Calculated properties

InGaZnO₄ in the amorphous state, O atom (neighbours Zn at 1.96 Å (which has 4 O), Zn at 1.97 Å (4 O), In at 2.06 Å (4 O); 2.31 Å from the defect) at interstitial H (charge -1; as H on metal; nearest metals In at 1.8 Å, Zn at 2.0 Å, In at 2.2 Å, In at 2.7 Å and Zn at 2.8 Å) by r²SCAN (remark: such values missed their lab check; a learned potential made the glass; usually not the lowest form at this charge) => ¹⁷O C_Q -4.73 MHz, asymmetry η_Q of the quadrupole coupling tensor 0.56